First-principles data

orthorhombic TaBi2PO10 (space group Fmmm), pressure: 8 GPa by PBEsol => D(E) averaged from about 0.4 eV below to about 0.4 eV above EF 0.285 states/eV per atom
trigonal AlGa5N5As (space group P3m1) by rev-vdW-DF2 => D(E) averaged from about 0.4 eV below to about 0.4 eV above EF 0.133 states/eV per atom
cubic CoNi5S8 (space group F-43m) by LAK => D(E) averaged from about 0.4 eV below to about 0.4 eV above EF 0.516 states/eV per atom
rhombohedral MnRuRhGa (space group R3m), pressure: 12 GPa by r2SCAN => D(E) averaged from about 0.4 eV below to about 0.4 eV above EF 0.488 states/eV per atom, largest local spin magnetic moment μ_spin 3.495 Bohr magnetons
monoclinic Sc6Co3AsP2 (space group C2), pressure: 2.5 GPa by HSE06 => D(E) averaged from about 0.4 eV below to about 0.4 eV above EF 0.383 states/eV per atom
monoclinic CrBi4Te7 (space group C2/m), (010)-plane biaxial strain: +1.6% by MS-B86bl => D(E) averaged from about 0.4 eV below to about 0.4 eV above EF 0.252 states/eV per atom, degree of spin polarisation around EF 57.46 %, largest local spin magnetic moment μ_spin 3.662 Bohr magnetons
Fe2InSi (space group P4/mmm), spins ferromagnetic by vdW-DF-cx => D(E) averaged from about 0.4 eV below to about 0.4 eV above EF 0.982 states/eV per atom, degree of spin polarisation around EF -37.72 %, largest local spin magnetic moment μ_spin 0.692 Bohr magnetons
cubic Co2AgS4 (space group Fd-3m), pressure: 7.5 GPa by HSE06 => D(E) averaged from about 0.4 eV below to about 0.4 eV above EF 0.295 states/eV per atom
hexagonal ordered Hf0.25Zr0.75P (space group P-6m2) by r2SCAN => D(E) averaged from about 0.4 eV below to about 0.4 eV above EF 0.298 states/eV per atom, total energy with respect to the P3m1-ordered phase 0.020 meV/atom
Ti3MoPd2 (space group P-3m1) by BEEF-vdW => D(E) averaged from about 0.4 eV below to about 0.4 eV above EF 1.022 states/eV per atom
monoclinic Mn6Fe3Co2Ni (space group Cm), ε_biax = +1.5% in the (001) plane, all other strains zero by HSE06 => D(E) averaged from about 0.4 eV below to about 0.4 eV above EF 0.758 states/eV per atom, energy relative to the unstrained structure 9.861 meV/atom, average in-plane normal stress (+ tensile, − compressive) 10.10 GPa
Mg2V3O8 (space group C2/m), +1.5% biaxial strain in the (001) plane by PBEsol => D(E) averaged from about 0.4 eV below to about 0.4 eV above EF 0.342 states/eV per atom, degree of spin polarisation around EF 49.31 %, largest local spin magnetic moment μ_spin 0.830 Bohr magnetons, energy relative to the unstrained structure 2.572 meV/atom, average in-plane normal stress (+ tensile, − compressive) 3.120 GPa
cubic V2GaS4 (space group Fd-3m) by r2SCAN (remark: not the ground state; doubtful: the average over energy may be far from the value at the Fermi level itself, and can even change the other way) => D(E) averaged from about 0.4 eV below to about 0.4 eV above EF 0.626 states/eV per atom
rhombohedral BaCa3Pt6Cu2 (space group R3m) by PBEsol => D(E) averaged from about 0.4 eV below to about 0.4 eV above EF 0.476 states/eV per atom
tetragonal IrRh2Pt12 (space group I4/m), pressure: 5 GPa by r2SCAN => D(E) averaged from about 0.4 eV below to about 0.4 eV above EF 1.455 states/eV per atom
Pd3NiAu2 (space group P4/mmm), spins ferromagnetic by WC => D(E) averaged from about 0.4 eV below to about 0.4 eV above EF 1.005 states/eV per atom, degree of spin polarisation around EF -35.26 %, largest local spin magnetic moment μ_spin 0.864 Bohr magnetons